Within revPBE, LaTeF (space group P4/nmm) is found to have a direction-averaged hole mass mh (harmonic mean) of 0.397 m_e. PbZnSe2 (space group #156) was studied in DFT (PBE), where its direction-averaged hole mass mh (harmonic mean) equals 0.484 m_e.